DFT results

compound & symmetry & system & functional & remark & mean electron mass [m_e] \\
\hline
HgLiRbSe$_2$ & I$\bar{4}$m2, tetragonal & - & r2SCAN meta-GGA & - & 0.17 \\
vacancy-ordered double perovskite cesium hexachloroplatinate(IV) & - & ε_[110] = +0.8%, uniaxial & DFT (PBEsol) & doubtful & 0.83 \\
C$_{32}$H$_{30}$O$_8$S$_2$ & P$\bar{1}$, triclinic & under 2 GPa & HSE06+D3(BJ) & doubtful: the k-points may have missed a band edge, or a crossing of bands & 3.80 \\
Zn2Si2P3Bi & C2 & - & r2SCAN+D3(BJ)+SOC & doubtful & 0.27 \\
Al5Sb3Te3 & Pmm2 & - & WC & - & 0.19 \\
H3PO4 & Cm & - & r2SCAN+D3(BJ) & - & 0.50 \\
ordered HfS$_{0.5}$Se$_{1.5}$ & P3m1, trigonal & - & r2SCAN+D3(BJ) & - & 0.51 \\
C$_5$H$_{13}$O$_3$P & P2$_1$/c, monoclinic & - & rMS-RPBEl & - & 0.93 \\